Computed values

[r²SCAN] Ni17La2 in R-3m, at the lattice parameters of La2Fe17: density of states within about 0.4 eV of the Fermi level = 1.084 states/eV per atom, spin polarisation near the Fermi level = -67.08 %, largest spin moment on one atom = 0.608 μB
[HSE06] Fe3PbTe2 in P63/mmc: density of states within about 0.4 eV of the Fermi level = 0.253 states/eV per atom, spin polarisation near the Fermi level = -30.31 %, largest spin moment on one atom = 3.255 μB
[vdW-DF-cx] In3B3N4P2 in Amm2, P = 5 GPa (remark: doubtful): density of states within about 0.4 eV of the Fermi level = 0.200 states/eV per atom
[TM] Sn5S6Te4 in P3m1: density of states within about 0.4 eV of the Fermi level = 0.274 states/eV per atom
[r²SCAN] Sc6CrIr5 in Immm, at 1.5 GPa: density of states within about 0.4 eV of the Fermi level = 0.311 states/eV per atom, spin polarisation near the Fermi level = 16.89 %, largest spin moment on one atom = 3.583 μB
[OFR2] ordered Pd5Se0.5S3.5 in P1: density of states within about 0.4 eV of the Fermi level = 0.439 states/eV per atom
[vdW-DF2] TaCo6Ag5 in Cmmm: density of states within about 0.4 eV of the Fermi level = 1.181 states/eV per atom, spin polarisation near the Fermi level = -64.45 %, largest spin moment on one atom = 1.337 μB
[HSE06] Ni6HfGe6 in P6/mmm: density of states within about 0.4 eV of the Fermi level = 0.394 states/eV per atom
[GGA-PBEsol] Ni7GeSi6 in P4/mmm: density of states within about 0.4 eV of the Fermi level = 0.344 states/eV per atom
[GGA-PBEsol] GaAlIn2Ni12 in I4/mmm: density of states within about 0.4 eV of the Fermi level = 1.050 states/eV per atom, spin polarisation near the Fermi level = -25.62 %, largest spin moment on one atom = 0.322 μB
[GGA-PBEsol] Co7Fe2Mn5 in P4/mmm: density of states within about 0.4 eV of the Fermi level = 0.822 states/eV per atom, spin polarisation near the Fermi level = 43.58 %, shear modulus (Hill average) = 114.2 GPa, Young's modulus (Hill average) = 292.1 GPa, elastic constant C11 = 327.1 GPa, elastic constant C12 = 167.9 GPa
[AM05] PtTiO4 in Imm2: density of states within about 0.4 eV of the Fermi level = 0.169 states/eV per atom